First-principles data

According to r2SCAN+D3(BJ), Na2ThBr6 [P-31m] has a lowest optical phonon at the zone centre (negative if imaginary) of 29.58 cm⁻¹.

According to DFT-LDA, HfPt2Cu [P4/mmm] has a volume of 14.9 Å³/atom.

According to Tersoff (force field), GeSi5 [I-4m2] (at 1 GPa) has a volume of 20.2 Å³/atom.

According to r²SCAN, GeS2 [I-42d] (at 2 GPa) has a lowest optical phonon at the zone centre (negative if imaginary) of 111.3 cm⁻¹, a mean lattice thermal conductivity at 300 K of 6.886 W/(m K), a lattice thermal conductivity across the c axis at 300 K of 5.445 W/(m K), a lattice thermal conductivity along the c axis at 300 K of 9.769 W/(m K) and a mean lattice thermal conductivity at 300 K with a single isotope of each element of 7.108 W/(m K).